Calculated properties

Calculations on substitutional C on an O site with added H near the amorphous Al2O3/amorphous InGaZn4O7 interface (at a depth of 1.9 Å in amorphous InGaZn4O7 from interface 1) with TASK (remark: one site in one model; a metastable level in HSE06; the glass itself may hold the carrier; the passivant doesn't stay bonded at the defect; includes a wider rearrangement of the stack; the same calculation in HSE06 missed its lab check) yield a transition level above valence band of amorphous InGaZn4O7 (+4/+3) of 0.58 eV and a transition level above valence band of amorphous InGaZn4O7 (+1/0) of 0.86 eV.